compound & case & theory & net unpaired spin inside the atomic Voronoi polyhedron [electrons] & s contribution to the site's PAW-sphere spin magnetisation [electrons] & net p-electron spin within the atom's projector augmented-wave sphere [electrons] & d-orbital spin population in the atom's PAW sphere [electrons] \\
\hline
β-trisilicon tetranitride & Vac$_{N}$, charge 0, spin 1/2, on the N site with 3 Si at a mean 1.73 Å, about Cs symmetry, nucleus: Si with 3 N at 1.73 to 1.74 Å, with the most spin & HSE & 0.444 & 0.086 & 0.141 & 0.011 \\